{"compound": "BaYCuTe₃", "space_group": "No. 63", "method": "DFT (r2SCAN)", "CBM effective mass [m_e]": 0.52}
{"compound": "potassium metaborate", "space_group": "No. 166", "method": "hybrid DFT (HSE06)", "magnetic moment per atom [μB per atom]": 0.00}
{"compound": "Ba(BH₄)₂", "space_group": "No. 148", "method": "DFT (r2SCAN)", "cell volume per atom [Å3/atom]": 9.6}
{"compound": "LiAsSe₂", "space_group": "No. 9", "method": "r2SCAN+rVV10", "theoretical EP at the smallest direct gap [eV]": 1.15, "theoretical absorption onset relative to the band gap [eV]": 0.15}
{"compound": "NaMg2InCl6", "space_group": "P21/m", "method": "HSE06+D3", "magnetic moment per atom [μB per atom]": 0.00}
{"compound": "BaInGaH", "space_group": "No. 156", "method": "DFT (r2SCAN)", "magnetic moment per atom [μB per atom]": 0.00}
{"compound": "cubic Laves phase YPt₂", "system": "compare: structure", "method": "RPBE against the same structure", "RPBE energy above the lower-energy polymorph in the attempt's report [meV per atom]": 44}
{"compound": "LiHg₃", "space_group": "No. 221", "method": "DFT (r2SCAN)", "cell volume per atom [Å3/atom]": 21.8}
{"compound": "KPt₂In₆Ga₃", "space_group": "No. 191", "method": "DFT (r2SCAN)", "magnetic moment per atom [μB per atom]": 0.00}
{"compound": "BaZn₂Si₂", "space_group": "No. 139", "method": "DFT (r2SCAN)", "theoretical energy gap [eV]": 0.00}
{"compound": "TcPtB", "space_group": "No. 166", "method": "DFT (r2SCAN)", "magnetic moment per atom [μB per atom]": 0.00}
{"compound": "K₂RhInH₆", "space_group": "No. 225", "system": "temperature: 300, doping: 20", "method": "a relaxation time of 10 fs in r2SCAN", "(S²σ)_max for electron doping (CRTA, τ = 10 fs, T = 300 K) [μW/(cm K²)]": 80.9, "maximum p-type power factor at room temperature (τ = 10 fs) [μW/(cm K²)]": 7.2}
{"compound": "KCuH₃", "space_group": "No. 139", "method": "an independent-particle absorption spectrum (r2SCAN, shifted to HSE06's gap)", "remark": "by direct transitions alone, 0.09 eV above the indirect gap", "photon energy at which the absorption coefficient reaches 1 μm⁻¹ [eV]": 1.20}
{"compound": "Bi₃O₂S₃", "space_group": "No. 139", "method": "r2SCAN+rVV10, averaged at 300 K", "average hole effective mass [m_e]": 1.08}
{"compound": "ScMg3", "space_group": "Pm-3n", "method": "DFT (r2SCAN)", "magnetic moment per atom [μB per atom]": 0.00}
{"compound": "RaCa₂F₆", "space_group": "No. 71", "method": "hybrid DFT (HSE06)", "theoretical direct band gap [eV]": 8.39, "volumetric mass density [g/cm3]": 4.78, "energy relative to the most stable decomposition products [meV per atom]": 77}
{"compound": "LaB3C3", "space_group": "Pm-3n", "method": "DFT (r2SCAN)", "volumetric mass density [g/cm3]": 5.81, "energy relative to the most stable decomposition products [meV per atom]": 306, "E_coh per atom [eV per atom]": 6.61}
{"compound": "pyrolusite (manganese dioxide)", "method": "r2SCAN+U", "formation energy from the elements [eV per atom]": -1.84, "expt.": "formation enthalpy -520 kJ/mol (β, 298.15 K)"}
{"compound": "Cu₂SiSe₄", "space_group": "No. 121", "method": "DFT (r2SCAN)", "volumetric mass density [g/cm3]": 5.06, "energy relative to the most stable decomposition products [meV per atom]": 61, "E_coh per atom [eV per atom]": 3.51, "DOS at EF [per eV per atom]": 0.81}
{"compound": "CsAuSe", "space_group": "No. 63", "method": "r2SCAN+rVV10", "static k value": 7.2}
{"compound": "Sr3Zn3As4", "space_group": "I-43d", "method": "r2SCAN, of the electrons alone, at long wavelengths", "birefringence magnitude": 0.000, "refractive index": 3.860}
{"compound": "Ba₃In₂P₄", "space_group": "No. 15", "method": "hybrid DFT (HSE06)", "theoretical direct band gap [eV]": 1.82}
{"compound": "molybdenum trioxide", "space_group": "No. 9", "method": "r2SCAN+rVV10", "volumetric mass density [g/cm3]": 3.77, "energy relative to the most stable decomposition products [meV per atom]": 33, "E_coh per atom [eV per atom]": 5.70, "expt.": "MoO3 (Pnma): density 4.69 g/cm³ (298 K); MoO3 (rhombic, Pnma): cohesive energy 5.5367 eV per atom (0 K)"}
{"compound": "ordered HgI₀.₅Br₀.₅", "space_group": "No. 107", "method": "rev-vdW-DF2", "cell volume per atom [Å3/atom]": 33.4}